HISS run on PdCoLaP₂, (110)-cut slab, about 8 Å thick ({100} on the underlying tetragonal axes), with Ni for the outermost Co finished: calculated band-gap energy = 0.0 eV